First-principles data

Q: What does HSE06 hybrid DFT give for TlBi2O4Br in P4/nbm?
A: The calculated band gap is 2.26 eV.

Task: estimate the r2SCAN meta-GGA result for thortveitite-type Mn2V2O7.
Answer: magnetic moment 0.00 μB/atom